Computed values

Task: estimate the r2SCAN+rVV10 result for tetragonal Ca₁₁Bi₁₀ in I4/mmm, no. 139.
Answer: average Ca Bader charge 1.38 e and average Bi Bader charge -1.52 e